Calculations on Ga4PBi3 (space group P-43m, No. 215) (same cell size and shape as Ga4AsBi3) with HSE06 hybrid DFT yield a calculated band gap of 0.00 eV.
Calculations on ordered InP0.875Sb0.125 (space group P-4m2, No. 115) with HSE06 hybrid DFT yield a calculated band gap of 1.03 eV.